Simulation summary

When La3AuS6 (space group P-1) is calculated with hybrid DFT (HSE06), the lowest optical phonon at the zone centre (negative if imaginary) is 29.57 cm⁻¹.